Computed values

At the DD-r²SCAN level, the vanadium interstitial in zinc-blende Si0.5Ge0.5 (alloy with ordered site occupancy, spin-only moment 3 μ_B at charge state +2, 4 μ_B at charge state +1) (remark: such values missed their lab check) shows a FWHM at 0 K of the luminescence from electron capture by a centre of charge +2 of 0.04 eV and a FWHM at 0 K of the luminescence from hole capture by a centre of charge +1 of 0.04 eV.
At the a collision-limit estimate on r²SCAN-D4//PBE0-D3(BJ) level, the gas-phase reaction [Y(NH2)3]2 → 2 Y(NH2)3 (remark: not checked against measurements) shows a maximum possible log10 k∞ at 200 °C, k∞ in s⁻¹ of -8.7, a maximum possible log10 k∞ at 300 °C, k∞ in s⁻¹ of -3.7 and a maximum possible log10 k∞ at 400 °C, k∞ in s⁻¹ of -0.1.
According to DFT-r2SCAN, a Zr atom (bonded to 8 O at 2.08 to 2.51 Å; 2.1 Å from the defect's centre; 3.1 Å into the monoclinic ZrO2(010) from the electrode's outer plane) at an O vacancy (2.0 Å into the monoclinic ZrO2(010) from the electrode's outer plane) in a stack of monoclinic ZrO2(010) sandwiched between TiN(001) electrodes with an excess of 5.5 O atoms/nm² (remark: one small model of the interface; includes a wider rearrangement of the stack; atoms move off their sites; the defect has rebonded away from its first site) has a ground-state atoms-in-molecules (AIM) charge on Zr of 2.69 e and an electron accumulation on the atom upon its core ionization, counted over bands within approx. 1 eV of the Fermi level of 0.59.
At the r²SCAN on r²SCAN+rVV10 geometries level, the reaction Si-N + HF → Si-F + H-N of one molecule with one Si-N bond in amorphous phase of Si2N2O (mean from a sample of 3 typical bonds) (remark: barely checked against measurements; a learned potential made the glass; probably about 0.2 eV too low, to judge by coupled cluster on molecules; many such bonds gave no path; at some sites the attacked bond doesn't fully break) shows a relative TS energy ΔETS (w.r.t. the gas-phase reactant and guest-free glass) of 1.59 eV and an activation energy relative to the molecule's lowest-energy state next to the bond of 1.86 eV.
At the CCSD(T)//ωB97X-D3(BJ) level, the homogeneous gas reaction in which MoOCl4 and Al(CH3)3 swap ligands to yield MoO(CH3)Cl3 and Al(CH3)2Cl (remark: not checked against measurements) shows a H(products) − H(reactants) at 298 K of -91.4 kJ/mol.
At the HSE06 on r²SCAN geometries level, a Ga atom (bonded to 4 O; 2.33 Å from the defect) at interstitial H (charge -1; as a hydroxyl; nearest metals Ga at 2.3 Å, Zn at 2.6 Å, Ga at 2.7 Å, Ga at 3.0 Å and In at 3.6 Å) in low-density a-InGaZnO4 (ρ = 5.24 g/cm³) (remark: such values missed their lab check; a learned potential made the glass; metals trap two of the electrons, and in HSE06 such forms are almost never as stable as charge +1) shows a ⁷¹Ga quadrupole coupling C_Q (eQV_zz/h) of 15.8 MHz.
At the r²SCAN+rVV10//rev-vdW-DF2 level, the reaction CH2CC* → CHCC* + H* on Ru(10-15) (remark: the same calculation in rev-vdW-DF2 missed its lab check) shows an energy barrier for the surface reaction from the adsorbed initial state of 0.86 eV.
At the r²SCAN-D4//ωB97X-D3(BJ) level, a reaction intermediate of SiBr4 + AlH3 → SiHBr3 + AlH2Br (ligand exchange, gas phase) (total spin 0, having both the existing and the new bonds) (remark: not checked against measurements) shows a relative enthalpy at 298 K (vs. separated reactants) of -8.9 kJ/mol.
According to transition-state theory on r²SCAN+rVV10, an isolated Pd adatom on single-layer MoS2 (remark: this method missed its lab check on barriers) has a jump rate per path along the easiest diffusion direction at 25 °C of 320000 s⁻¹, a jump rate per path along the easiest diffusion direction at 100 °C of 8.5e+06 s⁻¹, a jump rate per path along the easiest diffusion direction at 250 °C of 3.6e+08 s⁻¹ and a jump rate per path along the easiest diffusion direction at 400 °C of 2.9e+09 s⁻¹.
According to rev-vdW-DF2, Al(N(CH3)2)2Cp/CoAl(110) (Al/Co termination) (remark: the program warned about an electronic state) has a shortest Al–Co bond length between adsorbate and surface of 2.45 angstrom, a minimum Al-Al bond length between adsorbate and surface of 2.61 angstrom, a shortest N–Co bond length between adsorbate and surface of 2.12 angstrom, a shortest C–Co bond length between adsorbate and surface of 2.05 angstrom, a shortest C–Al bond length between adsorbate and surface of 2.32 angstrom and a maximum Al-N bond length within the adsorbate of 1.92 angstrom.
According to DFT-PBEsol, Ba-alloyed rock-salt MgO containing 4 Ba in place of Mg per 16 formula units (P1, one SQS, σij = 0) (remark: not checked against measurements; the rock-salt cell is probably only metastable; the rock-salt cell is partly reconstructed) has a wavenumber of the lowest-lying optic mode at the Brillouin-zone centre (32-atom cell, no LO–TO splitting) of 54 cm^-1 and a highest optic-mode wavenumber at the Brillouin-zone centre (cell of 32 atoms, LO–TO splitting omitted) of 636 cm^-1.
At the ωB97X-D3(BJ) level, the gas-phase reaction SiCl(CH3)3 + cyclo[OSiH2OSiH2OSiH2] → Si(CH3)3(OSiH2OSiH2OSiH2Cl) (second reactant: a molecular model of a siloxane ring of three Si; surface modeled: silica) shows a molar reaction entropy ΔrS at T = 298 K and p = 1 bar of -138.7 J/(mol K) and a zero-point energy difference (products minus reactants) of 2.1 kJ/mol.